- rhenium dioxide (Fm$\bar{3}$m): DFT-PBE bulk modulus 313 GPa
- B$_4$Ru$_2$TaV$_3$ (Amm2): DFT-r2SCAN bulk modulus 273 GPa
- Be$_9$Ni$_8$Tm$_2$ (R$\bar{3}$m): DFT-PBE bulk modulus 139 GPa
- Tc$_4$CH (Cmcm): DFT-r2SCAN bulk modulus 296 GPa
- GdNi2Ir3 (P6/mmm): DFT-r2SCAN bulk modulus 226 GPa
- CoSiW (P4$_1$22), nonmagnetic calculation: DFT-r2SCAN bulk modulus 302 GPa
- Be$_3$GaHf$_2$ (R$\bar{3}$m), nonmagnetic calculation: DFT-r2SCAN bulk modulus 127 GPa
- ordered Hf$_{0.5}$Zr$_{0.5}$O$_2$ (Pc): DFT-r2SCAN bulk modulus 214 GPa